Computed values

The neutral Va_Al defect (next to 8 Al and 4 Cu) in triclinic intermetallic CuAl7 (P1) (32-atom supercell) was studied in HSE03, where its electronic DOS in a window of about ±0.4 eV centered on the Fermi energy equals 0.313 states/eV per atom.
In substituting for Al (site 3 of 3) in Ba2Ag3Al4Sn (C222) (1 in 12) was studied in GGA-PBEsol, where its electronic DOS in a window of about ±0.4 eV centered on the Fermi energy equals 0.539 states/eV per atom.